According to rev-vdW-DF2//r2SCAN+rVV10, the removal of one surface atom as H2O(g) on originally adsorbate-free (111) facet of bixbyite In2O3 after an uptake of 5.1 HBr per nm² (simulation cell with a 1.78 nm² cross-section parallel to the surface) (remark: not checked against measurements; a rebuilt layer, which a real surface needn't reach; an upper bound) has an E_rem, lowest value among the sites found, any ligands sourced from the surface of 1.17 eV.
According to RPBE//r2SCAN+rVV10, the removal of one surface atom as InBr(g) on initially bare InP(110), after adsorbing 2.7 Br per nm² (1.47 nm² cell) (remark: not checked against measurements; a rebuilt layer, which a real surface needn't reach; an upper bound) has an E_rem, lowest value among the sites found, any ligands sourced from the surface of 1.43 eV.
According to r2SCAN+rVV10, the removal of one surface atom as TiBr4(g) on rearranged form of bare C54-TiSi2(001), after adsorbing 15.3 Br per nm² (simulation cell with a 1.57 nm² cross-section parallel to the surface) (remark: not checked against measurements; a lower structure may exist; a rebuilt layer, which a real surface needn't reach; an upper bound; r2SCAN+rVV10's magnetism here may be an artefact) has an E_rem, lowest value among the sites found, any ligands sourced from the surface of 2.58 eV.
At the RPBE//r2SCAN+rVV10 level, the removal of one surface atom as SiCl4(g) on Cl-substituted H/4H-SiC(0001) (one H atop each outermost Si, 12.2 H per nm² replaced) (simulation cell with a 0.98 nm² cross-section parallel to the surface) (remark: not checked against measurements; a rebuilt layer, which a real surface needn't reach; an upper bound; on the hexagonally stacked one of this polytype's two terraces) shows an E_rem, lowest value among the sites found, any ligands sourced from the surface of 2.90 eV.
At the HSE06//r2SCAN+rVV10 level, the removal of one surface atom as H2O(g) on a-Si2N2O bearing 1.7 NH2, 3.4 OH and 3.4 NH nm⁻², after adsorption of 6.8 HCl nm⁻² (simulation cell with a 1.18 nm² cross-section parallel to the surface) (remark: not checked against measurements; a rebuilt layer, which a real surface needn't reach; an upper bound; one patch of a glass that a learned potential made; the starting surface has a lower form) shows an E_rem, lowest value among the sites found, any ligands sourced from the surface of 1.55 eV.
According to r2SCAN+rVV10, the removal of one surface atom as Ag(g) on clean Ag(111) surface after uptake of 4.6 S atoms/nm² (simulation cell with a 0.86 nm² cross-section parallel to the surface) (remark: not checked against measurements; a rebuilt layer, which a real surface needn't reach; an upper bound) has an E_rem, lowest value among the sites found, any ligands sourced from the surface of 3.29 eV.
According to rev-vdW-DF2//r2SCAN+rVV10, the removal of one surface atom as GaBr3(g) on initially bare GaN(10-10) after substitution of 4.1 N per nm², each by 3 Br (simulation cell with a 0.99 nm² cross-section parallel to the surface) (remark: not checked against measurements; a rebuilt layer, which a real surface needn't reach; an upper bound) has an E_rem, lowest value among the sites found, any ligands sourced from the surface of 0.89 eV.
According to RPBE//r2SCAN+rVV10, the removal of one surface atom as YBr3(g) on initially bare bixbyite Y2O3(111), after adsorbing 3.1 HBr per nm² (1.94 nm² cell) (remark: not checked against measurements; a rebuilt layer, which a real surface needn't reach; an upper bound) has an E_rem, lowest value among the sites found, any ligands sourced from the surface of 4.63 eV.
At the rev-vdW-DF2//r2SCAN+rVV10 level, the removal of one surface atom as SiCl(g) on originally adsorbate-free Si(111) in the (2×2) adatom/rest-atom reconstruction, with 5.2 Cl nm⁻² added by adsorption (simulation cell with a 1.53 nm² cross-section parallel to the surface) (remark: not checked against measurements; a rebuilt layer, which a real surface needn't reach; an upper bound) shows an E_rem, lowest value among the sites found, any ligands sourced from the surface of 3.70 eV.
At the rev-vdW-DF2//r2SCAN+rVV10 level, the removal of one surface atom as Pd(g) on clean Pd(111) surface after uptake of 30.5 F atoms/nm² (simulation cell with a 0.79 nm² cross-section parallel to the surface) (remark: not checked against measurements; a rebuilt layer, which a real surface needn't reach; an upper bound; its electronic state is in doubt) shows an E_rem, lowest value among the sites found, any ligands sourced from the surface of 3.70 eV.
At the r2SCAN+rVV10 level, the removal of one surface atom as GaF(g) on clean GaAs(110) surface after uptake of 4.4 F atoms/nm² (simulation cell with a 1.35 nm² cross-section parallel to the surface) (remark: not checked against measurements; a rebuilt layer, which a real surface needn't reach; an upper bound) shows an E_rem, lowest value among the sites found, any ligands sourced from the surface of 3.22 eV.
According to rev-vdW-DF2//r2SCAN+rVV10, the removal of one surface atom as GeCl(g) on Ge(100)-(2×1), with one Cl on each dimer atom, after adsorbing 12.5 O per nm² (1.28 nm² cell) (remark: not checked against measurements; a rebuilt layer, which a real surface needn't reach; an upper bound) has an E_rem, lowest value among the sites found, any ligands sourced from the surface of 3.38 eV.